- magnesium scandium hafnium telluride MgSc2HfTe6 [P-31c, no. 163]: r2SCAN+rVV10 formation energy from the elements -1.21 eV/atom
- sodium technetium nitride Na2TcN [Immm, no. 71]: r2SCAN formation energy from the elements 0.17 eV/atom
- erbium nickel aluminum germanide ErNiAl4Ge2 [R-3m, no. 166], (0001)-oriented surface, ISPIN = 1: LDA surface energy γ 1.69 J/m2
- strontium manganese sulfide SrMn4S5 [R-3m, no. 166]: r2SCAN+rVV10 CBM effective mass 0.94 m₀